{"compound": "Pb2CaNP", "space_group": "No. 123", "method": "PET-OMat-S (machine-learned potential)", "compression modulus [GPa]": 58}
{"compound": "C5H6O2", "space_group": "No. 14", "system": "under an applied pressure of 3 GPa", "method": "r2SCAN+D3(BJ)", "remark": "without LO-TO splitting", "highest phonon wavenumber at q = 0 (without LO–TO splitting) [cm^-1]": 3246}